First-principles data

Formula  Symmetry  Method  Cell volume per atom [Å³ per atom]
SrCa5Zn4Ga2  P3m1  DFT (PBEsol)  24.3
Mg4S2SeTe  P4mm  PET-OMat-S (machine-learned potential)  21.2
YNi4SnAl2  C2/m  DFT (PBEsol)  15.2
SrCa2Ir  Cmcm  DFT (PBEsol)  29.7